Simulation summary

crystal & case & method & remark & penetration of the Fermi level into the rigid conduction band of the undoped host filled with as many electrons [eV] & D(E$_F$) for rigid bands of the pure host at matched electron density [per eV per cm³] \\
\hline
ZnO (P63mc) with Mo on 6.25% of the Zn sites (2.6×10²¹ cm⁻³) & periodic array of neutral dopants, at the undoped r2SCAN lattice, site symmetry m, no spin-orbit coupling & TASK on r²SCAN geometries & not checked against measurements; another form is close in energy, and other methods may prefer it; dopant states pin the Fermi level, so the carrier count is an estimate & 1.495 & 2.7e+21 \\